DFT results

Mg3S4Se2Zn3 (P4mm), at the lattice parameters of Mg3Cd3S4Se2; HSE06; calculated lowest direct bandgap 1.662 eV
vanadium tantalum carbide (VTaC2) (P4mm); LDA; D(E) averaged from about 0.4 eV below to about 0.4 eV above EF 0.478 states/eV per atom
CsCl2 (I4/mmm); r²SCAN+D4; minimum optical phonon frequency ω_min at the Γ point (imaginary modes negative) 22.00 1/cm; average electronic part of the relative permittivity 3.042; polarization-averaged long-wavelength refractive index 1.744; Δn (ne − no) 0.659
Zr3Ti3AgIn intermetallic (R3); r2SCAN; mass density 6.780 g/cm3; average nearest-neighbor distance 2.730 angstrom; a 7.608 angstrom; c lattice constant 9.380 angstrom; average distance between Zr and its 14 nearest neighbours 3.142 angstrom; average distance between Ti and its 14 nearest neighbours 3.126 angstrom
GeSi3 (P-6m2), -2% (0001) biaxial strain; PBEsol; energy difference ΔE with respect to the unstrained lattice 11.50 meV/atom; average in-plane normal stress (+ tensile, − compressive) -4.608 GPa
BaZnGaSn2 intermetallic (I-4m2); PET-MAD-S 1.6 (machine-learned potential); mean atomic volume 26.9 Å³/atom
KGeSb (P63mc); PBEsol; c33 44.10 GPa; c44 15.69 GPa; Poisson's ratio (Voigt–Reuss–Hill average) 0.243; polycrystalline longitudinal sound velocity 3.552 km/s; polycrystalline transverse sound velocity 2.069 km/s; Debye temperature ΘD from the average sound velocity 217.3 K
AsPSnZn (R3m); HSE06; conduction-band effective mass 0.07 m_e
Ca3Y intermetallic (Pm-3m); PET-MAD-S 1.6 (machine-learned potential); mean atomic volume 40.1 Å³/atom
indium gallium aluminum nitride (In3GaAlN5) (R3m); PBEsol (remark: without LO-TO splitting); top zone-centre optical mode 755 1/cm
barium zinc tin silicide (BaZnSnSi2) (I-4m2); HSE06 (remark: doubtful: it includes the strain energy of another functional's geometry); formation energy -0.15 eV/atom
MgScCuZn intermetallic (F-43m); rev-vdW-DF2; mean atomic volume 17.0 Å³/atom